Computed values

InGaZnO₄ quenched into the amorphous state at 270 K ps⁻¹, O atom (neighbours Ga at 1.85 Å (which has 4 O), Zn at 2.00 Å (4 O), Zn at 2.08 Å (5 O), Zn at 2.28 Å (5 O); H at 2.00 Å; 2.0 Å from the defect) at interstitial H (charge 0; as H on metal; nearest metals Zn at 1.8 Å, Ga at 2.3 Å, Zn at 2.4 Å, Ga at 2.5 Å and Ga at 3.3 Å) | r2SCAN (remark: a learned potential made the glass; the structure isn't a minimum in HSE06; this form is never the stable one in HSE06) | integrated s spin density within the atom's PAW sphere 0.008 electrons | atomic p spin population (PAW sphere) 0.112 electrons